Task: estimate the DFT (r2SCAN) result for an O atom (bonded to 1 In and 2 Zn; 3.61 Å from the defect) at interstitial H (charge +1; as a hydroxyl; nearest metals Zn at 2.4 Å, Zn at 2.5 Å, Zn at 2.6 Å, Ga at 2.9 Å and Zn at 3.2 Å) in amorphous In-Ga-Zn-O (In:Ga:Zn = 2:1:3) (remark: such values missed their lab check; a learned potential made the glass; includes a lasting rearrangement of the glass).
Answer: C_Q(¹⁷O) -3.41 MHz and quadrupole asymmetry parameter η 0.84

Task: estimate the rev-vdW-DF2 result for an ordered monolayer of the phosphonic acid C11H25O4P (R-PO(OH)2 → RPO3H* + H*, R = 11-hydroxyundecyl, H* on a surface anion) on clean GaN(10-10) surface (4.06 molecules per nm², 2 per cell) (remark: this kind of calculation missed its lab check; such tilts were far too large; protons moved, so the layer isn't quite the equation's product).
Answer: average angle between the molecular tails and the surface normal 43 degrees

Q: What does optB88-vdW//rev-vdW-DF2 give for the reaction Ru(C2H5)Cp(CO)2* → Ru(CH3CH)Cp(CO)2* + H* on Ru(10-15) precovered with 11.8 H per nm² (1.69 nm² cell) (remark: the same calculation in rev-vdW-DF2 missed its lab check on clean surfaces' barriers; it binds differently on the clean surface)?
A: The change in transition-state energy from the clean surface, with both energies relative to the gas is 0.90 eV.

Task: estimate the DFT (r2SCAN) result for a Zn atom (bonded to 4 O; 2.64 Å from the defect) at interstitial H (charge -1; as a hydroxyl; nearest metals Zn at 2.6 Å, In at 2.8 Å, Ga at 2.8 Å, In at 2.8 Å and Zn at 2.9 Å) in amorphous In-Ga-Zn oxide (In:Ga:Zn = 3:1:2) (remark: such values missed their lab check; a learned potential made the glass; it may ionize in a larger cell; metals trap two of the electrons, and in HSE06 such forms are almost never as stable as charge +1).
Answer: ⁶⁷Zn quadrupole coupling constant (C_Q) -27.7 MHz and quadrupole asymmetry parameter η 0.80